DFT results

According to PET-MAD-S 1.6 (machine-learned potential), Pt2AgSn (Fm-3m, #225) (remark: without LO-TO splitting) has a highest optical phonon frequency at Γ of 145 cm-1.